{"formula": "Cu3Al2", "sg": "C2/m", "case": "+1.5% biaxial strain in the (001) plane", "xc": "PBEsol", "a [Å]": 8.757, "b-axis lattice constant [Å]": 2.950, "length of lattice vector c [Å]": 6.364, "D_calc [g/cc]": 6.345, "⟨dNN⟩ [Å]": 2.527, "minimum distance from Cu to its nearest neighbors [Å]": 2.526, "measured": "unstrained Cu3Al2 (δ): density = 6.25 g/cm³"}
{"formula": "Ge3 N8 Si3", "sg": "C2, monoclinic", "case": "-3% isotropic strain within the (001) plane", "xc": "PBEsol", "a [Å]": 9.084, "b-axis lattice constant [Å]": 6.439, "length of lattice vector c [Å]": 6.531, "D_calc [g/cc]": 4.922, "⟨dNN⟩ [Å]": 1.741, "minimum distance from Si to its nearest neighbors [Å]": 1.714}
{"formula": "Al1 Ga1 In2 P4", "sg": "R3m, rhombohedral", "case": "ε_[11-20] = +2.4%, uniaxial", "xc": "PBE", "a [Å]": 4.052, "length of lattice vector c [Å]": 39.63, "D_calc [g/cc]": 3.920, "⟨dNN⟩ [Å]": 2.431, "minimum distance from In to its nearest neighbors [Å]": 2.529, "longest In–X distance (X = first-shell neighbor) [Å]": 2.583}
{"formula": "Ge1 Si2 Sn1", "sg": "Pmm2, orthorhombic", "xc": "LDA", "a [Å]": 4.023, "b-axis lattice constant [Å]": 4.049, "length of lattice vector c [Å]": 5.737, "D_calc [g/cc]": 4.398, "⟨dNN⟩ [Å]": 2.431, "minimum distance from Si to its nearest neighbors [Å]": 2.382}